{"compound": "scandium indium oxide (ScInO3)", "space_group": "R32", "system": "point defect V_{In}^{×}, 40-site supercell", "method": "DFT (PBE)", "total spin magnetic moment of the cell [μ_B]": 3, "maximum spin magnetic moment on a single atom [μ_B]": 0.477}
{"compound": "NaSi2N3", "space_group": "Cmc21", "system": "point defect Cd_{Na}, Cd doping level: 25%", "method": "DFT (PBEsol)", "remark": "doubtful", "total spin magnetic moment of the cell [μ_B]": 0.250, "maximum spin magnetic moment on a single atom [μ_B]": 0.075}
{"compound": "indium gallium arsenide (In4GaAs5)", "space_group": "R3m", "system": "point defect V_{As}^{×} (site 1 of 5), 30-site supercell", "method": "WC", "remark": "doubtful: the moment doesn't fit the electron count, so bands are partly filled on this k-mesh", "total spin magnetic moment of the cell [μ_B]": 0.582, "maximum spin magnetic moment on a single atom [μ_B]": 0.099}
{"compound": "SiSn", "space_group": "R-3m", "system": "Co substituting for Si, 1 in 14", "method": "DFT (PBEsol)", "remark": "doubtful: the moment doesn't fit the electron count, so bands are partly filled on this k-mesh", "total spin magnetic moment of the cell [μ_B]": 0.784, "maximum spin magnetic moment on a single atom [μ_B]": 0.469}
{"compound": "Ga4SbP3", "space_group": "P-43m", "system": "point defect Se_{P}, 1-in-12 replacement", "method": "PBE+D3", "remark": "doubtful", "total spin magnetic moment of the cell [μ_B]": 0.000, "maximum spin magnetic moment on a single atom [μ_B]": 0.000}
{"compound": "α-Ga4GeO8", "system": "point defect V_{Ga}^{×} (6-fold site), 26-site supercell", "method": "PBEsol+D3(BJ)", "total spin magnetic moment of the cell [μ_B]": 3, "maximum spin magnetic moment on a single atom [μ_B]": 0.400}
{"compound": "C1b SnMnAu", "system": "point defect V_{Au}^{×}, 24-site supercell", "method": "DFT (r2SCAN)", "remark": "doubtful", "total spin magnetic moment of the cell [μ_B]": 33.53}
{"compound": "calcium difluoride (CaF2)", "space_group": "Fm-3m", "system": "point defect V_{F}^{×}, 48-site supercell", "method": "DFT (LDA)", "remark": "doubtful", "total spin magnetic moment of the cell [μ_B]": 0.000, "maximum spin magnetic moment on a single atom [μ_B]": 0.000}
{"compound": "SnSiO4", "space_group": "Cmmm", "system": "N substituting for O (3-fold site), 1 in 16", "method": "DFT (PBE)", "total spin magnetic moment of the cell [μ_B]": 1}
{"compound": "GeBi2Te4", "system": "Pb substituting for Bi in a sheet, under +1% of biaxial strain in its plane, 1 in 8", "method": "DFT (PBE)", "remark": "doubtful", "total spin magnetic moment of the cell [μ_B]": 0.491, "maximum spin magnetic moment on a single atom [μ_B]": 0.056}
{"compound": "Cd4S3Te", "space_group": "P3m1", "system": "As substituting for S (site 2 of 3), 1 in 12", "method": "r2SCAN+D3(BJ)", "remark": "doubtful: the moment doesn't fit the electron count, so bands are partly filled on this k-mesh", "total spin magnetic moment of the cell [μ_B]": 0.501, "maximum spin magnetic moment on a single atom [μ_B]": 0.060}
{"compound": "yttrium aluminum indium nitride (YAl3In2N6)", "space_group": "P3m1", "system": "point defect O_{N} (site 1 of 6), 1-in-24 replacement", "method": "DFT (PBE)", "remark": "doubtful", "total spin magnetic moment of the cell [μ_B]": 0.054, "maximum spin magnetic moment on a single atom [μ_B]": 0.009}
{"compound": "magnesium zinc oxide (Mg2ZnO3)", "space_group": "P-3m1", "system": "point defect V_{Mg}^{×} (site 1 of 3), 48-site supercell", "method": "DFT (PBEsol)", "remark": "doubtful: the moment doesn't fit the electron count, so bands are partly filled on this k-mesh", "total spin magnetic moment of the cell [μ_B]": 1.718, "maximum spin magnetic moment on a single atom [μ_B]": 0.193}
{"compound": "stannite-type copper cobalt tin sulphide", "system": "point defect Cr_{Co}, 1-in-4 replacement", "method": "DFT (PBEsol)", "remark": "doubtful: the moment doesn't fit the electron count, so bands are partly filled on this k-mesh", "total spin magnetic moment of the cell [μ_B]": 0.738, "maximum spin magnetic moment on a single atom [μ_B]": 2.682}
{"compound": "Al2Ga3P2As3", "space_group": "Cm", "system": "point defect V_{As}^{×} (next to 4 Ga), 30-site supercell", "method": "PW91", "remark": "doubtful", "total spin magnetic moment of the cell [μ_B]": 0.113, "maximum spin magnetic moment on a single atom [μ_B]": 0.010}
{"compound": "filled skutterudite Fe4LaSb12", "system": "point defect B_{i}^{×}, 34-site supercell", "method": "DFT (PBEsol)", "remark": "doubtful", "total spin magnetic moment of the cell [μ_B]": 0.384, "maximum spin magnetic moment on a single atom [μ_B]": 0.148}
{"compound": "cubic double perovskite caesium silver indium bromide", "system": "point defect V_{In}^{×}, 40-site supercell", "method": "DFT (PBEsol)", "remark": "doubtful: the moment doesn't fit the electron count, so bands are partly filled on this k-mesh", "total spin magnetic moment of the cell [μ_B]": 1.749, "maximum spin magnetic moment on a single atom [μ_B]": 0.127}
{"compound": "magnesium lead oxide (MgPbO3)", "space_group": "R3c", "system": "point defect Ag_{Mg}, Ag doping level: 12.5%", "method": "DFT (PBEsol)", "total spin magnetic moment of the cell [μ_B]": 1.074, "maximum spin magnetic moment on a single atom [μ_B]": 0.449}
{"compound": "CoPtCu6", "space_group": "P4/mmm", "system": "neutral Cu-on-Pt antisite, 32-atom cell", "method": "DFT (PBE)", "total spin magnetic moment of the cell [μ_B]": 5.431, "maximum spin magnetic moment on a single atom [μ_B]": 1.531}
{"compound": "O3-NaCoO2", "space_group": "R-3m", "system": "neutral Co vacancy, 28-atom cell", "method": "DFT (PBEsol)", "total spin magnetic moment of the cell [μ_B]": 3, "maximum spin magnetic moment on a single atom [μ_B]": 0.349}
{"compound": "half-Heusler CoZrSb", "system": "point defect Pb_{Sb}, 1-in-8 replacement", "method": "r2SCAN+rVV10", "remark": "doubtful: the moment doesn't fit the electron count, so bands are partly filled on this k-mesh", "total spin magnetic moment of the cell [μ_B]": 0.748, "maximum spin magnetic moment on a single atom [μ_B]": 0.092}
{"compound": "Ca2AsCl", "space_group": "P3m1", "system": "point defect V_{As}^{×}, 36-site supercell", "method": "DFT (LDA)", "remark": "doubtful: a missing or small moment may come from starting with too little spin, or none", "total spin magnetic moment of the cell [μ_B]": 0.000, "maximum spin magnetic moment on a single atom [μ_B]": 0.000}
{"compound": "hafnium zirconium titanium oxide (HfZrTi2O8)", "space_group": "I-4m2", "system": "point defect V_{Ti}^{×} (site 2 of 2), 36-site supercell", "method": "DFT (PBE)", "total spin magnetic moment of the cell [μ_B]": 4, "maximum spin magnetic moment on a single atom [μ_B]": 0.444}
{"compound": "gallium aluminum nitride (GaAl4N5)", "space_group": "R3m", "system": "point defect O_{N} (site 2 of 5), O doping level: 20%", "method": "DFT (PBE)", "remark": "doubtful", "total spin magnetic moment of the cell [μ_B]": 0.218, "maximum spin magnetic moment on a single atom [μ_B]": 0.021}
{"compound": "cristobalite-type germanium(IV) oxide", "space_group": "P41212", "system": "point defect Sb_{Ge}, 1-in-8 replacement", "method": "PBE+D3", "total spin magnetic moment of the cell [μ_B]": 1, "maximum spin magnetic moment on a single atom [μ_B]": 0.181}
{"compound": "calcium palladium bromide (CaPdBr6)", "space_group": "R-3", "system": "point defect Ir_{Pd}, 1-in-4 replacement", "method": "DFT (PBE)", "total spin magnetic moment of the cell [μ_B]": 1, "maximum spin magnetic moment on a single atom [μ_B]": 0.435}
{"compound": "lutetium scandium oxide (LuScO3)", "space_group": "P3m1", "system": "point defect Pb_{Sc}, 1-in-6 replacement", "method": "DFT (LDA)", "remark": "doubtful", "total spin magnetic moment of the cell [μ_B]": 0.105, "maximum spin magnetic moment on a single atom [μ_B]": 0.028}
{"compound": "CaFCl", "space_group": "P4/nmm", "system": "neutral Cl vacancy, under +0.75% of biaxial strain in the (001) plane, 24-atom cell", "method": "PBEsol+D3", "remark": "doubtful", "total spin magnetic moment of the cell [μ_B]": 1}
{"compound": "chalcopyrite beryllium silicon nitride", "system": "point defect N_{i}^{×}, 32-site supercell", "method": "DFT (PBEsol)", "total spin magnetic moment of the cell [μ_B]": 1, "maximum spin magnetic moment on a single atom [μ_B]": 0.460}
{"compound": "cesium cadmium lead fluoride (Cs2CdPbF6)", "space_group": "Fm-3m", "system": "point defect V_{Cs}^{×}, 40-site supercell", "method": "DFT (PBEsol)", "remark": "doubtful", "total spin magnetic moment of the cell [μ_B]": 0.209, "maximum spin magnetic moment on a single atom [μ_B]": 0.012}
{"compound": "Al4Se3S", "space_group": "P3m1", "system": "point defect Cd_{Al} (site 2 of 4), doped at 1 in 16, biaxially strained by +3% in the (0001) plane", "method": "B3LYP", "remark": "doubtful", "total spin magnetic moment of the cell [μ_B]": 0.500, "maximum spin magnetic moment on a single atom [μ_B]": 0.053}
{"compound": "copper gallium aluminum selenide (Cu2GaAlSe4)", "space_group": "I-4", "system": "point defect Mn_{Cu} (site 2 of 2), 1-in-8 replacement", "method": "DFT (PBE)", "remark": "doubtful: the moment doesn't fit the electron count, so bands are partly filled on this k-mesh", "total spin magnetic moment of the cell [μ_B]": 4.37, "maximum spin magnetic moment on a single atom [μ_B]": 3.878}